Calculated properties

| Formula | Space group | Case | Method | Result |
|---|---|---|---|---|
| monoclinic CrFO3Rb | Cc | - | DFT-r2SCAN | heat of formation -2.19 eV/atom |
| monoclinic CaHO2V | C2/c | - | DFT-r2SCAN | largest site-resolved magnetic moment 1.21 μ_B; magnetic polarization J 0.00 T; ferromagnetic stabilization energy relative to the lowest competing magnetic order -135.8 meV per magnetic atom |
| hexagonal NbS | P6_3mc | - | DFT-PBE | theoretical density 6.55 g/cc; decomposition energy ΔEd (compound minus competing phases) 49 meV atom⁻¹; E_coh per atom 5.99 eV/atom; density of states at the Fermi energy 0.59 per eV per atom |
| BaRuSbF | P4/mmm | - | DFT-r2SCAN | bulk modulus B0 64 GPa |
| CaOCl | R-3m | no spin | r2SCAN+rVV10 | theoretical density 2.65 g/cc; E_coh per atom 4.16 eV/atom; density of states at the Fermi energy 2.132 per eV per atom |
| CsZr2Se6 | Immm | - | DFT-r2SCAN | volume per atom 27.1 Å^3/atom |
| tetragonal AgCs2MnS4 | I-4 | - | DFT-PBE | largest site-resolved magnetic moment 1.72 μ_B; magnetic polarization J 0.10 T; ferromagnetic stabilization energy relative to the lowest competing magnetic order 12 meV per magnetic atom |
| tetragonal BeMn2O7Si2 | P-42_1m | - | r2SCAN+U+rVV10 | theoretical density 3.81 g/cc; decomposition energy ΔEd (compound minus competing phases) 62 meV atom⁻¹ |
| monoclinic C5Sc2Ta3 | C2/m | - | DFT-PBE | shear modulus 196.6 GPa; Young's modulus (Y) 470 GPa |
| triclinic BrCl2I | P-1 | - | rev-vdW-DF2 | calculated minimum vertical gap between the valence and conduction bands 1.29 eV |
| NaBeP | P63/mmc | - | DFT-r2SCAN | magnetic moment 0.00 μB per atom |
| rhombohedral Cu3KP2Rb2 | R-3m | - | DFT-r2SCAN | magnetic moment 0.00 μB per atom |
| orthorhombic BrIN2Ti2 | Pmm2 | - | DFT-r2SCAN | theoretical density 4.51 g/cc; decomposition energy ΔEd (compound minus competing phases) 6 meV atom⁻¹ |
| cubic CaIn2O4 | Fd-3m | - | r2SCAN+rVV10 | theoretical density 5.59 g/cc; E_coh per atom 5.00 eV/atom |
| BaBeSi | P63/mmc | - | r2SCAN+rVV10 | heat of formation -0.24 eV/atom |
| tetragonal Cu2MgSi2 | I4/mmm | - | DFT-r2SCAN | bulk modulus B0 110 GPa |